Computed values

## amorphous InGaZnO4, Ga atom (with a share of the trapped electrons; neighbours O at 1.81, 1.83 and 1.96 Å; nearest metal Ga at 2.60 Å; 1.56 Å from the defect) at an O vacancy (charge 0; the missing O was bonded to 2 Ga and 1 Zn; nearest metals Ga at 1.6 Å, Ga at 1.6 Å, Zn at 2.0 Å, Zn at 3.8 Å and In at 3.8 Å)
DFT-r2SCAN results
remark: such values missed their lab check; a learned potential made the glass
quadrupole coupling C_Q of ⁷¹Ga: 25.2 MHz
field-gradient asymmetry η: 0.31

## reaction Al(N(CH3)3)* → Al* + N(CH3)3* on Al-terminated θ-CuAl2(001)
rev-vdW-DF2 results
remark: this method missed its lab check
activation barrier from the adsorbed reactant: 0.43 eV

## Ir(111), with a quarter layer of O in fcc hollows (2×2), C atom (bonded to 3 H and C; 2.4 Å above the adsorbate-free surface's top heavy atom) of intact adsorbed C2H6, coverage 0.98 per nm²
RPBE ΔSCF on r2SCAN+rVV10 geometries results
remark: not checked against measurements
core-level C 1s binding-energy shift (relative to C bonded to 3 H and C in gaseous C2H6, after adding the adsorbate-free surface's work function): -1.24 eV

## reaction of Zn(CH₃)₂ with CH₃OH to form Zn(CH₃O)(CH₃) and CH₄ in the gas phase
ωB97X-D3(BJ) results
reaction entropy at 298 K and 1 bar: -7.5 J/(mol K)
zero-point contribution to the reaction enthalpy: -0.7 kJ/mol

## Ti at the coincidence interface of Mo(110) with β-Si3N4(0001), substituting on the most compressed Mo site, one solute atom per 1.05 nm², matched at 15:2 surface cells, rotated by 19.5°, Si3N4 strained by 3.6% and 1.5%
DFT-r2SCAN results
remark: not checked against measurements; an idealized interface, with no sites tried inside the Si3N4
segregation energy from a substitutional site in bulk Mo (negative if bound): -0.66 eV

## O vacancy near the interface of a Hf₀.₅Zr₀.₅O₂ and SiO₂ bilayer on Si(001), Hf₀.₅Zr₀.₅O₂ outermost, 2.3 Å into the amorphous SiO2 from interface 3, the second interface of SiO2 with Hf0.5Zr0.5O2, at a site bonded to 2 Si
DFT-r2SCAN results
remark: one site in one model; a metastable level in HSE06; includes a wider rearrangement of the stack; not converged with the cell's size; the same calculation in HSE06 missed its lab check
transition level above valence band of Si (+2/+1): 0.45 eV

## cleavage of the Si-Si bond in the Si model cluster SiH(SiH₃)₂-SiH₃ by HO₂⁻ in aqueous solution with retention of the anion's O-O bond, 3 further explicit waters, etchant at 1 mol/L, associative path
ωB97M-V/SMD//B3LYP-D4 results
remark: this method missed its lab check
Gibbs energy barrier at 25 °C (largest rise from the reactants or any minimum reached first): 83.5 kJ/mol
log10 of the Eyring rate per bond in s⁻¹ (25 °C, 1 mol/L of etchant): -1.8
log10 of the second-order Eyring rate constant per bond in L mol⁻¹ s⁻¹ (25 °C, dilute limit): -1.8

## an isolated pair of neutral Ca and Os atoms, lowest electronic state found, relative to the separate atoms
scalar-relativistic LDA results
remark: not checked against measurements
interaction energy (0.3 Å apart): 8633.2 eV
interaction energy (0.35 Å apart): 5773.6 eV
interaction energy (0.4 Å apart): 3966.1 eV
interaction energy (0.45 Å apart): 2781.5 eV
interaction energy (0.5 Å apart): 1999.0 eV
interaction energy (0.6 Å apart): 1102.3 eV

## amorphous InGaO_x (In/Ga = 3/1), O atom (bonded to 3 In; 3.63 Å from the defect) at an O vacancy holding one H (charge -1; as H on metal; the missing O was bonded to 3 In and 1 Ga; nearest metals In at 2.0 Å, Ga at 2.1 Å, In at 2.5 Å, In at 3.3 Å and In at 3.6 Å)
HSE06 on r2SCAN geometries results
remark: such values missed their lab check; a learned potential made the glass; it may ionize in a larger cell; metals trap two of the electrons, and in HSE06 such forms are almost never as stable as charge +1; includes a lasting rearrangement of the glass
quadrupole coupling C_Q of ¹⁷O: 5.32 MHz

## Ge(100)-(2×1) with every dimer capped by one OH and one H, the OH groups aligned on one side of the row, adsorbed product of the step O-H* + HfCl4 → O-HfCl3* + HCl, coverage 0.78 per nm²
r2SCAN on r2SCAN+rVV10 geometries results
remark: the product may have lower forms
shift of the vacuum level by the adsorbate (relative to the adsorbate-free surface): 0.85 eV

## rock-salt TiN Σ3 (551̄)/(117)[11̄0] asymmetric tilt grain boundary
DFT-r2SCAN results
remark: a lower structure may exist
radius of the largest interstitial hole, to the nearest nucleus: 2.03 Å

## the reaction CH3CCH* → CH3CC* + H* on Si-terminated IrSi(011) (axes b < a < c)
optB88-vdW//rev-vdW-DF2 results
remark: not checked against measurements
reaction energy (each species adsorbed separately): 0.55 eV

## amorphous Ga-Zn oxide (Ga:Zn = 1:2), metal with a share of the trapped electrons at an O vacancy (charge 0)
DFT-r2SCAN results
remark: such values missed their lab check; a learned potential made the glass
size of the quadrupole coupling C_Q of ⁶⁷Zn (mean over 4 sites where that is Zn): 19.1 MHz
size of the quadrupole coupling C_Q of ⁶⁷Zn (lowest of 4 sites where that is Zn): 8.5 MHz
size of the quadrupole coupling C_Q of ⁶⁷Zn (highest of 4 sites where that is Zn): 37.7 MHz
scatter (1σ) of the size of the quadrupole coupling C_Q of ⁶⁷Zn (over 4 sites where that is Zn): 13.8 MHz

## an extra Pb atom in fluorosilicate glass (SiOF) with 7% F, charge 0, mean over cells' lowest sites
DFT-r2SCAN results
remark: not checked against measurements; the glass is a bond-switching model
solution energy (against bulk Pb): 2.57 eV
solution energy (against a free Pb atom): -0.24 eV

## gas-phase reaction ZnMe(dmae) → ZnMe + dmae, dmae: 2-dimethylaminoethoxo
PBE0-D3(BJ) results
remark: not checked against measurements
bond dissociation enthalpy at 298 K: 379.1 kJ/mol
reaction entropy at 298 K and 1 bar: 176 J/(mol K)

## clean amorphous HfO₂, surface Hf atom (bonded to 5 O; 0.8 Å below the surface's top heavy atom)
HSE06 ΔSCF on r2SCAN+rVV10 geometries results
remark: its lab check passed, but had no case like this; one small patch, and a learned potential made the glass; less sure for a transition metal in a compound
core-level Hf 4f7/2 binding-energy shift (relative to the substrate's own line): -0.50 eV